Computed values

formula  system  functional  remark  net Al gain per ALD cycle at a substrate temperature of 200 °C [atoms/nm²]  net Cu gain per ALD cycle at a substrate temperature of 200 °C [atoms/nm²]  net Al gain per ALD cycle at a substrate temperature of 300 °C [atoms/nm²]  net Cu gain per ALD cycle at a substrate temperature of 300 °C [atoms/nm²]
thermal ALD of CuAl2 on Al/Cu-terminated θ-CuAl2(101) from Cu(acac)2, then AlI3, then H2  doses: 10 Pa for 2 s then 100 Pa for 10 s then 100 Pa for 10 s, with 5 s purges, acac: acetylacetonate  a mean-field microkinetic model on rev-vdW-DF2 (worse than guessing on published processes)  this model missed its lab check; growth from the precursor alone may be false; the precursor already loosens a ligand as it lands; the model has no sink for the precursor's carbon, so any that stays limits growth; saturation is unsure, as dense layers rebuild the surface; no growth of CuAl2, with solid C favoured; that may be false, as this functional puts deposition too far uphill; not yet steady  -0.0070  0.00  -0.0051  0.011